amorphous InGaZnO4, In atom (bonded to 5 O; 3.04 Å from the defect) at interstitial H (charge -1; as a hydroxyl; nearest metals Ga at 2.5 Å, Zn at 2.7 Å, In at 3.0 Å, In at 3.2 Å and Zn at 3.6 Å) | DFT-r2SCAN (remark: not checked against measurements; a learned potential made the glass; metals trap two of the electrons, and in HSE06 such forms are almost never as stable as charge +1; includes a lasting rearrangement of the glass; without the cell's charged background, about 0.2 eV higher per unit of positive charge; with the core hole its sign may differ) | initial-state In 1s core-level binding energy shift relative to the In average in the defect-free film 0.17 eV | initial-state contribution to the In 1s binding energy shift, referenced to the same atom with no defect present 0.04 eV
amorphous indium gallium zinc oxide with an atomic ratio of In:Ga:Zn = 4:2:3, In atom (bonded to 6 O; 2.65 Å from the defect) at an O vacancy (charge +2; the missing O was bonded to 2 In, 1 Ga and 1 Zn; nearest metals Zn at 2.0 Å, In at 2.2 Å, Ga at 2.3 Å, In at 2.6 Å and Zn at 3.1 Å) | DFT-r2SCAN (remark: not checked against measurements; a learned potential made the glass; without the cell's charged background, about 0.2 eV higher per unit of positive charge; with the core hole its sign may differ) | initial-state In 1s core-level binding energy shift relative to the In average in the defect-free film 0.42 eV | initial-state contribution to the In 1s binding energy shift, referenced to the same atom with no defect present 0.19 eV
amorphous indium gallium zinc oxide with an atomic ratio of In:Ga:Zn = 3:1:1, In atom (bonded to 5 O; to 6 O without the defect; 2.56 Å from the defect) at an O vacancy (charge +2; the missing O was bonded to 4 In; nearest metals In at 2.3 Å, In at 2.4 Å, In at 2.5 Å, In at 2.6 Å and In at 3.6 Å) | DFT-r2SCAN (remark: not checked against measurements; a learned potential made the glass; without the cell's charged background, about 0.2 eV higher per unit of positive charge; with the core hole its sign may differ) | initial-state In 1s core-level binding energy shift relative to the In average in the defect-free film 0.70 eV | initial-state contribution to the In 1s binding energy shift, referenced to the same atom with no defect present 0.24 eV
amorphous indium gallium zinc oxide with an atomic ratio of In:Ga:Zn = 2:1:1, In atom (bonded to 6 O; 3.94 Å from the defect) at an O vacancy holding two H (charge 0; as two H on metals; the missing O was bonded to 4 In; nearest metals In at 1.9 Å, In at 2.4 Å, In at 2.6 Å, In at 3.5 Å and In at 3.6 Å) | DFT-r2SCAN (remark: not checked against measurements; a learned potential made the glass; includes a lasting rearrangement of the glass; with the core hole its sign may differ) | initial-state In 1s core-level binding energy shift relative to the In average in the defect-free film -0.13 eV | initial-state contribution to the In 1s binding energy shift, referenced to the same atom with no defect present 0.12 eV
amorphous indium gallium zinc oxide with an atomic ratio of In:Ga:Zn = 10:1:1, In atom (bonded to 6 O; 2.65 Å from the defect) at an O vacancy holding two H (charge +2; as one H on metal and a hydroxyl; the missing O was bonded to 4 In; nearest metals In at 2.1 Å, In at 2.2 Å, In at 2.3 Å, In at 2.3 Å and In at 3.4 Å) | DFT-r2SCAN (remark: not checked against measurements; a learned potential made the glass; without the cell's charged background, about 0.2 eV higher per unit of positive charge; with the core hole its sign may differ) | initial-state In 1s core-level binding energy shift relative to the In average in the defect-free film -0.13 eV | initial-state contribution to the In 1s binding energy shift, referenced to the same atom with no defect present 0.42 eV